Simulation summary

compound & symmetry & system & method & remark & result \\
\hline
Pb₃Sn₂SeTe₄ & I4/mmm, No. 139 & (110) surface, 6.3 Å film & HSE & - & computed band gap Eg 1.0 eV \\
CoCuSn4 & P4/mmm & Ni substituting for Cu, 1 in 4 & r²SCAN & - & ΔE_sub -0.7 eV \\
PbCdOCl₂ & P2₁/c, No. 14 & (010) surface, 18.1 Å film & HSE & - & average nearest-neighbor distance ⟨dNN⟩ 2.352 Å; slab thickness between the outermost nuclei 18.22 Å; minimum interatomic distance 2.211 Å \\
AuCu₃In & Imma, No. 74 & (001) surface, 12.7 Å film & HSE & doubtful: it includes the strain energy of another functional's geometry & E_surf 1.1 J/m2 \\
Ni₃S₂ (trinickel disulfide) & R32, No. 155 & (0001) surface, 4.7 Å film & PET-OMat-S (machine-learned potential) & - & E_surf 1.2 J/m2 \\
TaNb₅As₃P₃ & Imm2, No. 44 & neutral P-on-As antisite (site 3 of 3), 48-atom cell & GGA-PBEsol & - & near-Fermi-level density of states (DOS, window half-width ≈ 0.4 eV) 0.263 states/eV per atom \\
InGaAl₄As₆ & P3m1, No. 156 & neutral Ga vacancy, 48-atom cell, from the pure elements & SevenNet-l3i5 (machine-learned potential) & - & E_f 2.3 eV \\
ordered MoS₀.₅Te₁.₅ & P3m1, No. 156 & neutral interstitial O atom, 24-atom cell, from the pure elements & r2SCAN+rVV10 & doubtful: it includes the strain energy of another functional's geometry & E_f 0.5 eV \\
Mg₄Hf₄Sb₃As & Amm2, No. 38 & - & PET-OMat-S (machine-learned potential) & - & isotropic aggregate VS 2.007 km/s; Debye temperature from elastic constants 236.2 K \\
V₃Mo₅ & P4/mmm, No. 123 & W replacing vanadium (site 1 of 2), 1 in 12 & r2SCAN+SOC & doubtful: it includes the strain energy of another functional's geometry & ΔE_sub 0.3 eV \\
MgAl2O4 & I41/amd & Au substituting for Al, 1 in 8 & GGA-PBEsol & - & computed E_LUMO − E_HOMO 0.878 eV \\
VAu₇Cu₈ & Fmmm, No. 69 & close pair & GGA-PBEsol & doubtful & E(pair) − E(isolated defects) -0.139 eV \\
HfTiNi2Cu2Ga2 & P-4m2 & neutral Hf-on-Cu antisite, 32-atom cell, from the pure elements & PET-OMat-S (machine-learned potential) & - & E_f 1.5 eV \\
Y₃ScO & Pm3̄m, No. 221 & neutral Y vacancy, 35-atom cell & r²SCAN & - & average displacement of first-nearest-neighbor atoms away from the defect site 0.246 Å; largest host-atom relaxation distance 0.246 Å \\
TaNb5As2P4 & Cm & neutral Nb vacancy (site 3 of 5), 36-atom cell, from the pure elements & SevenNet-l3i5 (machine-learned potential) & - & E_f 3.1 eV \\
MnRhNiGa & F4̄3m, No. 216 & (110) surface, 4.2 Å film & r²SCAN & - & WF 4.5 eV \\
NbMnCoGa & F4̄3m, No. 216 & (110) surface, 10.4 Å film & LDA & doubtful: it includes the strain energy of another functional's geometry & E_surf 2.7 J/m2 \\
VCo7 & Fm-3m & neutral V-on-Co antisite (next to 12 Co), 32-atom cell, Co-rich & r²SCAN & doubtful & E_f -0.3 eV \\
Mo₂Ir₃Rh₃ & P6̄m2, No. 187 & neutral Mo vacancy (site 2 of 2), 24-atom cell & BEEF-vdW & - & near-Fermi-level density of states (DOS, window half-width ≈ 0.4 eV) 0.745 states/eV per atom \\
In₃Ga₃AsSb₅ & P3m1, No. 156 & neutral In vacancy (site 1 of 3), 36-atom cell & B1WC & doubtful & net spin magnetic moment per cell 0.500 μB; maximum site-projected spin moment 0.080 μB \\
Fe3Al & P63/mmc & (0001) surface, 10.3 Å film & GGA-PBEsol & - & near-Fermi-level density of states (DOS, window half-width ≈ 0.2 eV) 0.966 states/eV per atom; degree of spin polarisation around EF -26.43 %; maximum site-projected spin moment 2.390 μB \\
Ba3CaIr2O9 & P-3m1 & - & HISS & - & maximum site-projected spin moment 1.054 μB \\
In₂SiO₅ & P1̄, No. 2 & - & GW (G0W0@r2SCAN) & - & computed largest energy gap near the Fermi level 4.387 eV; computed E_LUMO − E_HOMO 4.387 eV \\
CaRu2O6 & P-31m & (11-20) surface, 10.4 Å film & PBEsol+DMFT & - & largest long-lived d-shell local moment in the paramagnetic state 0.822 μB; maximum short-time (τ = 0) d-shell moment 1.824 μB \\
Sc₂Fe₃Al & P6₃/mmc, No. 194 & - & GGA-PBEsol & - & heat of formation -0.4 eV atom⁻¹ \\
Cu₁₂Al₃Ag & C2/m, No. 12 & - & r²SCAN & - & heat of formation -0.1 eV atom⁻¹ \\
LaNiCu₂ & R3m, No. 160 & - & optB86b-vdW & doubtful: it includes the strain energy of another functional's geometry & heat of formation -0.2 eV atom⁻¹ \\
FrRuF₆ & R3̄m, No. 166 & (112̄0) surface, 12.2 Å film & GGA-PBEsol & - & maximum site-projected spin moment 1.720 μB \\
V₃Fe₃Al₂ & R3m, No. 160 & - & r²SCAN & - & near-Fermi-level density of states (DOS, window half-width ≈ 0.4 eV) 0.287 states/eV per atom; degree of spin polarisation around EF -32.12 %; maximum site-projected spin moment 1.857 μB \\
TaNbMo₂P₄ & P3m1, No. 156 & - & GGA-PBEsol & - & unit cell dimension a 3.241 Å; c 26.04 Å \\
La₆GeBi₂Te₃ & C2/m, No. 12 & neutral Ge-on-Bi antisite, 36-atom cell, from the pure elements & GGA-PBEsol & - & E_f 0.3 eV \\
MnPt6Zn5 & Cmmm & (010) surface, 12.0 Å film & GGA-PBEsol & not the ground state & magnetic moment per atom 0.4 μB per atom \\